First-principles data

Crystal & Space group & Method & Remark & Calculated energy gap [eV] \\
\hline
monoclinic ordered Sn$_{0.5}$Ge$_{0.5}$Se & P2$_{1}$/m & r²SCAN+rVV10 & doubtful: the k-points may have missed a band edge, or a crossing of bands & 0.69 \\